DFT results

barium aluminum telluride (BaAl2Te4) (space group No. 125) by WC (remark: doubtful: it includes the strain energy of another functional's geometry) -> energy of formation -0.90 eV per atom